| formula | symmetry | case | functional | remark | result |
|---|---|---|---|---|---|
| tin silicide SnSi3 | #42 | +1% axial strain in the [001] direction | GGA-PBE | doubtful: so small a gap may close between the k-points | calculated band-gap energy 0.03 eV |
| GaIn5P2Sb4 | #8 | -1% (001) biaxial strain | PET-MAD-S 1.6+D3(BJ) (machine-learned potential) | - | cell volume per atom 29.8 A^3/atom |
| GaAlN2 | P4/mmm | - | HSE06@PBE | - | calculated band-gap energy 2.36 eV |
| lead scandium titanium oxide PbSc2TiO6 | #155 | pressurized to 3 GPa | GGA-PBE | - | cell volume per atom 12.8 A^3/atom |
| HfSeTe | - | two-dimensional crystal | DFT-LDA | - | density of states within about 0.2 eV of the Fermi energy 0.271 states/eV per atom |
| HfMoN2 | Pmmn | - | PBE+rVV10L | doubtful: it includes the strain energy of another functional's geometry | E_form -1.15 eV per atom |
| S7SeZr4 | #160 | - | SevenNet-l3i5 (machine-learned potential) | - | bulk modulus K 39 GPa |
| BrCl2Cs3IRb | #123 | - | r²SCAN | doubtful: it includes the strain energy of another functional's geometry | E_form -2.06 eV per atom |